First-principles data

crystal	space group	system	method	result
ordered In0.75Ga0.25P0.5Sb0.5	#160	silicon atom occupying a gallium lattice site (Si_{Ga}), 1 out of 4	HSE	DOS within ~0.4 eV of E_F 0.130 states/eV per atom
ordered Ba0.5Sr0.5Te	#123	-	GGA-PBEsol	E_form -1.74 eV atom⁻¹